First-principles data

When the H interstitial next to a F-on-O substitution in α-alumina (R3̄c) (μ_tot(q = +1) = 1 μB, μ_tot(q = 0) = 0 μB) is calculated with HISS (remark: one charge is never the lowest (negative U)), the mass-weighted displacement ΔQ between the charge states (+1/0) is 4.15 amu^½ Å and the largest displacement of an atom between the charge states (+1/0) is 1.19 Å.
When Ti on Si's site next to a vacancy of Si in 4H-SiC (P63mc) (on the hexagonal site of Si and the quasi-cubic site of Si, net spin 2 μB at charge -2 and 1 μB at charge -3) is calculated with HISS, the mass-weighted displacement ΔQ between the charge states (-2/-3) is 0.96 amu^½ Å and the largest displacement of an atom between the charge states (-2/-3) is 0.08 Å.